Calculated properties

compound	space group	method	calculated bandgap [eV]
YZr3N4	Cmmm	HSE06 hybrid DFT	0.0